Calculated properties

- monoclinic HfO₂ (No. 14), Nb–In complex (Nb_{Hf}–In_{Hf}), charge -1, spin 1/2, about C1 symmetry, nucleus: Hf with 7 O at 2.03 to 2.25 Å, 3.42 Å from the atom with the most spin: DD-PBE0 on HSE06 geometries (remark: hardly checked against measurements for such a metal; the isotropic part lacks core polarization) A_iso(¹⁷⁷Hf) 23.9 MHz, axial part (A∥ − A_iso)/2 of the ¹⁷⁷Hf hyperfine tensor 0.68 MHz